First-principles data

HSE06 (partly with r2SCAN force constants) + T-matrix and Boltzmann transport predicts that Ti incorporated on the Hf sublattice in monoclinic hafnium dioxide [No. 14] (neutral, averaged over directions) (remark: the same calculation in r2SCAN missed its lab check; the host's anharmonic force constants fit less well than usual) has a kL (300 K, defect conc. 1e17 cm⁻³) of 13.1 W/mK, a lattice thermal conductivity at 300 K for a defect concentration of 1 × 10¹⁸ cm⁻³ of 13.0 W/mK, a κL at 300 K with 1 × 10¹⁹ defects/cm³ of 12.9 W/mK, a lattice thermal conductivity at 300 K for a defect concentration of 1 × 10²⁰ cm⁻³ of 12.1 W/mK and a phononic thermal conductivity at 300 K with 1 × 10²¹ defects per cubic centimetre of 8.27 W/mK.
HSE06 (partly with r2SCAN force constants) + T-matrix and Boltzmann transport predicts that Er incorporated on the In sublattice in indium(III) phosphide (InP) (neutral, 1e20 defects/cm³) (remark: the same calculation in r2SCAN missed its lab check) has a κ_lat at 300 K with the defects modeled as pure mass disorder of 43.3 W/mK and a lattice thermal conductivity κL at 300 K including only the force-constant perturbation of the defect of 32.3 W/mK.
PBEsol (partly with r2SCAN force constants) + T-matrix and Boltzmann transport gives Li on Zn's site in ZnInGaO4 [R3m] (ordered model, charge -1, no free-carrier scattering, averaged over directions) (remark: the same calculation in r2SCAN missed its lab check on dopants that give free carriers; the defect's scattering is probably a little low; the real, disordered material conducts heat much less well) a kL (300 K, defect conc. 1e17 cm⁻³) of 23.2 W/mK, a lattice thermal conductivity at 300 K for a defect concentration of 1 × 10¹⁸ cm⁻³ of 23.2 W/mK, a κL at 300 K with 1 × 10¹⁹ defects/cm³ of 22.9 W/mK, a lattice thermal conductivity at 300 K for a defect concentration of 1 × 10²⁰ cm⁻³ of 21.0 W/mK and a phononic thermal conductivity at 300 K with 1 × 10²¹ defects per cubic centimetre of 14.7 W/mK.
HSE06 (partly with r2SCAN force constants) + T-matrix and Boltzmann transport predicts that Ni incorporated on the Al sublattice in sapphire (aluminium oxide) (charge -1, 2 unpaired electrons, no free-carrier scattering, 1e20 defects/cm³) (remark: the same calculation in r2SCAN missed its lab check on dopants that give free carriers; the defect's scattering is probably a little low; leaves out scattering by the defect's spin or reorientation) has an in-plane (⊥ c) lattice thermal conductivity at 300 K of 32.0 W/mK and a c-axis lattice thermal conductivity κL at 300 K of 33.0 W/mK.
PBEsol (partly with r2SCAN force constants) + T-matrix and Boltzmann transport gives P incorporated on the Ga sublattice in β-gallia (tetrahedral Ga site, charge +2, no free-carrier scattering, averaged over directions) (remark: the same calculation in r2SCAN missed its lab check on dopants that give free carriers; the defect's scattering is probably a little low) a kL (300 K, defect conc. 1e17 cm⁻³) of 17.0 W/mK, a lattice thermal conductivity at 300 K for a defect concentration of 1 × 10¹⁸ cm⁻³ of 16.9 W/mK, a κL at 300 K with 1 × 10¹⁹ defects/cm³ of 16.6 W/mK, a lattice thermal conductivity at 300 K for a defect concentration of 1 × 10²⁰ cm⁻³ of 14.4 W/mK and a phononic thermal conductivity at 300 K with 1 × 10²¹ defects per cubic centimetre of 8.53 W/mK.
HSE06 (partly with r2SCAN force constants) + T-matrix and Boltzmann transport gives Co incorporated on the Si sublattice in 4H-carborundum (4H polytype, hexagonal (h) Si site, charge +1, no free-carrier scattering, averaged over directions) (remark: the same calculation in r2SCAN missed its lab check on dopants that give free carriers; the defect's scattering is probably a little low; from a small supercell, whose images affect the defect strongly) a kL (300 K, defect conc. 1e17 cm⁻³) of 471 W/mK, a lattice thermal conductivity at 300 K for a defect concentration of 1 × 10¹⁸ cm⁻³ of 463 W/mK, a κL at 300 K with 1 × 10¹⁹ defects/cm³ of 407 W/mK, a lattice thermal conductivity at 300 K for a defect concentration of 1 × 10²⁰ cm⁻³ of 252 W/mK and a phononic thermal conductivity at 300 K with 1 × 10²¹ defects per cubic centimetre of 115 W/mK.
HSE06 (partly with r2SCAN force constants) + T-matrix and Boltzmann transport gives Ag incorporated on the Ga sublattice in gallium(III) nitride (GaN) (charge -2, no free-carrier scattering, 1e20 defects/cm³, averaged over directions) (remark: the same calculation in r2SCAN missed its lab check on dopants that give free carriers; the defect's scattering is probably a little low) a lattice thermal conductivity κL at 300 K including only the force-constant perturbation of the defect of 108 W/mK.
r2SCAN + T-matrix and Boltzmann transport predicts that Cu incorporated on the Ga sublattice in gallium(III) arsenide (GaAs) (charge -2, no free-carrier scattering, 1e20 defects/cm³) (remark: this method missed its lab check on dopants that give free carriers; the change in the bonds probably reaches beyond the atoms calculated) has a κ_lat at 300 K with the defects modeled as pure mass disorder of 42.4 W/mK.
PBEsol (partly with r2SCAN force constants) + T-matrix and Boltzmann transport gives Nb incorporated on the Zn sublattice in zinc(II) oxide (ZnO) (charge +3, no free-carrier scattering, averaged over directions) (remark: the same calculation in r2SCAN missed its lab check on dopants that give free carriers; the defect's scattering is probably a little low; the change in the bonds probably reaches beyond the atoms calculated) a kL (300 K, defect conc. 1e17 cm⁻³) of 46.3 W/mK, a lattice thermal conductivity at 300 K for a defect concentration of 1 × 10¹⁸ cm⁻³ of 45.5 W/mK, a κL at 300 K with 1 × 10¹⁹ defects/cm³ of 40.0 W/mK, a lattice thermal conductivity at 300 K for a defect concentration of 1 × 10²⁰ cm⁻³ of 23.7 W/mK and a phononic thermal conductivity at 300 K with 1 × 10²¹ defects per cubic centimetre of 9.04 W/mK.
PBEsol (partly with r2SCAN force constants) + T-matrix and Boltzmann transport predicts that substitutional Ce in carbon (C) [No. 227] (charge +2, no free-carrier scattering) (remark: the same calculation in r2SCAN missed its lab check on dopants that give free carriers; rough, as it's largely extrapolated to long waves; from a small supercell, whose images affect the defect strongly) has a phononic thermal conductivity at 300 K with 1 × 10²¹ defects per cubic centimetre of 87.0 W/mK.
HSE06 (partly with r2SCAN force constants) + T-matrix and Boltzmann transport gives substitutional Au in elemental silicon (Si) (charge -1, no free-carrier scattering) (remark: the same calculation in r2SCAN missed its lab check on dopants that give free carriers; rough, as it's largely extrapolated to long waves; rough, as its electronic state depends on the k-points; the force constants are rough) a phononic thermal conductivity at 300 K with 1 × 10²¹ defects per cubic centimetre of 11.8 W/mK.
HSE06 (partly with r2SCAN force constants) + T-matrix and Boltzmann transport gives Se incorporated on the As sublattice in indium(III) arsenide (InAs) (charge +1, no free-carrier scattering, 1e20 defects/cm³) (remark: the same calculation in r2SCAN missed its lab check on dopants that give free carriers) a κ_lat at 300 K with the defects modeled as pure mass disorder of 27.2 W/mK.
PBEsol (partly with r2SCAN force constants) + T-matrix and Boltzmann transport predicts that W at an interstitial site in zincblende Ge₀.₅Si₀.₅ (ordered model, neutral, 1e20 defects/cm³) (remark: the same calculation in r2SCAN missed its lab check; from a small supercell, whose images affect the defect strongly; the real, disordered material conducts heat much less well; the force constants are rough) has a lattice thermal conductivity κL at 300 K with the defect modeled as a massless force-constant perturbation of 49.3 W/mK.
r2SCAN + T-matrix and Boltzmann transport predicts that As at an interstitial site in aluminium nitride (AlN) (charge -1, no free-carrier scattering, averaged over directions) (remark: this method missed its lab check on dopants that give free carriers; the defect's scattering is probably a little low; rough, as an atom is too loosely held to be harmonic) has a kL (300 K, defect conc. 1e17 cm⁻³) of 339 W/mK, a lattice thermal conductivity at 300 K for a defect concentration of 1 × 10¹⁸ cm⁻³ of 308 W/mK, a κL at 300 K with 1 × 10¹⁹ defects/cm³ of 204 W/mK and a lattice thermal conductivity at 300 K for a defect concentration of 1 × 10²⁰ cm⁻³ of 68.8 W/mK.
r2SCAN + T-matrix and Boltzmann transport predicts that N incorporated on the Sb sublattice in aluminium antimonide (AlSb) (neutral, 1e20 defects/cm³) (remark: this method missed its lab check) has a 300 K lattice thermal conductivity with phonon MFPs boundary-limited to 20 nm of 3.77 W/mK, a 300 K lattice thermal conductivity with phonon MFPs boundary-limited to 100 nm of 7.53 W/mK and a 300 K lattice thermal conductivity with phonon MFPs boundary-limited to 1000 nm of 15.0 W/mK.
HSE06 (partly with r2SCAN force constants) + T-matrix and Boltzmann transport predicts that Sn incorporated on the B sublattice in zincblende boron monophosphide [No. 216] (charge +1, no free-carrier scattering, 1e20 defects/cm³) (remark: the same calculation in r2SCAN missed its lab check on dopants that give free carriers; from a small supercell, whose images affect the defect strongly) has a κ_lat at 300 K with the defects modeled as pure mass disorder of 149 W/mK and a lattice thermal conductivity κL at 300 K including only the force-constant perturbation of the defect of 295 W/mK.
r2SCAN + T-matrix and Boltzmann transport predicts that Sn on Ge's site in diamond-cubic Ge [Fd-3m] (neutral, 1e20 defects/cm³) (remark: this method missed its lab check) has a 300 K lattice thermal conductivity with phonon MFPs boundary-limited to 20 nm of 7.67 W/mK, a 300 K lattice thermal conductivity with phonon MFPs boundary-limited to 100 nm of 15.9 W/mK and a 300 K lattice thermal conductivity with phonon MFPs boundary-limited to 1000 nm of 28.5 W/mK.
PBEsol (partly with r2SCAN force constants) + T-matrix and Boltzmann transport predicts that In incorporated on the Mg sublattice in magnesia (MgO) (charge +1, no free-carrier scattering, 1e20 defects/cm³) (remark: the same calculation in r2SCAN missed its lab check on dopants that give free carriers; the defect's scattering is probably a little low) has a lattice thermal conductivity κL at 300 K including only the force-constant perturbation of the defect of 49.8 W/mK.